First-principles data

- amorphous InGaZnO4 generated with a cooling rate of 270 K/ps, O atom (bonded to 1 In, 1 Ga and 1 Zn at 1.88 to 2.07 Å), defect-free, quenched sample 2: r2SCAN (remark: such values missed their lab check; a learned potential made the glass) quadrupole coupling C_Q of ¹⁷O 4.28 MHz, field-gradient asymmetry η 0.34